DFT results

[PBEsol] wurtzite zinc monoxide in P6₃mc (remark: of the electrons alone, at long wavelengths): refractive index n = 2.31, optical birefringence = 0.00939 [experiment: refractive index = 2.1 (at 450 nm), size of the birefringence = 0.016 (zincite, at 589 nm, natural crystal, 99.63% ZnO)]
[PBE+D3] rhombohedral tetraboron carbide (remark: of the electrons alone, at long wavelengths): refractive index n = 2.88, optical birefringence = 0.292 [experiment: refractive index = 3.19 (at 18500 nm)]
[r2SCAN+U with independent particles and G0W0's gap, at 589 nm] RbCoF₃ (rubidium cobalt trifluoride) in Pm3̄m, r2SCAN+U relaxed structure: refractive index n = 1.53, optical birefringence = 0.00112 [experiment: refractive index = 1.511 (at 589 nm)]
[LDA] thortveitite-type Mn2P2O7 in C2/m (remark: of the electrons alone, at long wavelengths): refractive index n = 1.93, optical birefringence = 0.0795 [experiment: refractive index = 1.695 (at 589 nm)]
[HSE06+D3] tetragonal silver gallium disulfide (remark: of the electrons alone, at long wavelengths): refractive index n = 2.40, optical birefringence = 0.0617 [experiment: refractive index = 2.4 (chalcopyrite, mid-infrared), size of the birefringence = 0.054 (ne < no)]
[r2SCAN with independent particles and r2SCAN's gap, at long wavelengths] delafossite copper aluminum dioxide in R3̄m, structure from r2SCAN relaxation: refractive index n = 2.30, optical birefringence = 0.371
[LDA] Bi4Ge3O12 in I-43d (remark: of the electrons alone, at long wavelengths): refractive index n = 2.17, optical birefringence = 0.000 [experiment: refractive index = 2.15 (298 K)]
[B3LYP] geikielite (magnesium titanium trioxide) (remark: of the electrons alone, at long wavelengths): refractive index n = 2.03, optical birefringence = 0.246 [experiment: refractive index = 2.19 (geikielite (hexagonal), mean index)]
[r2SCANh] wurtzite cadmium monosulfide in P6₃mc (remark: of the electrons alone, at long wavelengths): refractive index n = 2.26, optical birefringence = 0.0154 [experiment: refractive index = 2.506 (greenockite, at 589 nm, anisotropic crystal), size of the birefringence = 0.018 (single crystal, at 650 nm)]
[B3LYP] La₂Ti₂O₇ (lanthanum dititanate) in P2₁ (remark: of the electrons alone, at long wavelengths): refractive index n = 2.15, optical birefringence = 0.0936
[PBE0] Ba9SrTi10O30 in P4 (remark: of the electrons alone, at long wavelengths): refractive index n = 2.21, optical birefringence = 0.109
[r2SCAN0] wurtzite aluminium nitride in P6₃mc (remark: of the electrons alone, at long wavelengths): refractive index n = 1.99, optical birefringence = 0.0410 [experiment: refractive index = 2.15 (infrared)]
[r2SCAN with independent particles and HSE06's gap, at 589 nm] cubic Sc2O3 in Ia-3, on the r2SCAN structure: refractive index n = 2.01, optical birefringence = 0.000 [experiment: refractive index = 1.91]
[revPBE+D3] BaTe₄O₉ in C2/c (remark: of the electrons alone, at long wavelengths): refractive index n = 2.14, optical birefringence = 0.184
[revPBE] Ba₃MgSb₂O₉ in P6₃/mmc (remark: of the electrons alone, at long wavelengths): refractive index n = 1.99, optical birefringence = 0.0444
[r2SCAN0] alpha-cuprous azide (remark: of the electrons alone, at long wavelengths): refractive index n = 1.95, optical birefringence = 0.775
[HSEsol] monoclinic double perovskite strontium yttrium niobate (remark: of the electrons alone, at long wavelengths): refractive index n = 2.01, optical birefringence = 0.00976
[r2SCAN0] cubic strontium difluoride in Fm3̄m (remark: of the electrons alone, at long wavelengths): refractive index n = 1.44, optical birefringence = 0.000 [experiment: refractive index = 1.442 (C1, at 589 nm)]
[r2SCAN with independent particles and r2SCAN's gap, at 589 nm] ZrSiO₄ (zirconium(IV) silicate) in I4₁/amd, structure from r2SCAN relaxation: refractive index n = 2.01, optical birefringence = 0.0646 [experiment: refractive index = 1.96 (zircon), size of the birefringence = 0.06 (zircon, single crystal, at 589 nm)]
[revPBE+D3] rock-salt lithium fluoride (remark: of the electrons alone, at long wavelengths): refractive index n = 1.43, optical birefringence = 0.000 [experiment: refractive index = 1.38 (visible)]
[LDA] fluorite calcium difluoride (remark: of the electrons alone, at long wavelengths): refractive index n = 1.54, optical birefringence = 0.000 [experiment: refractive index = 1.4 (approximate); CaF2 (Fm-3m): size of the birefringence = 0.0025 (evaporated film, from columnar microstructure, optic axis normal to film)]
[PBE+D3] zinc-blende gallium monophosphide in F4̄3m (remark: of the electrons alone, at long wavelengths): refractive index n = 3.22, optical birefringence = 0.000 [experiment: refractive index = 3.37 (sphalerite)]
[HSE06] Cr₂O₃ (chromium sesquioxide) in R3̄c, structure from r2SCAN relaxation (remark: on the structure from r²SCAN, of the electrons alone, at long wavelengths): refractive index n = 2.29, optical birefringence = 0.0448 [experiment: refractive index = 2.5 (at 671 nm)]
[PBEsol+U] CuSO₄ (cupric sulfate) in Pnma (remark: of the electrons alone, at long wavelengths, on the crystal relaxed again in that, with a U of 7 eV on Cu): refractive index n = 1.94, optical birefringence = 0.0579 [experiment: refractive index = 1.733 (chalcocyanite, at 589 nm)]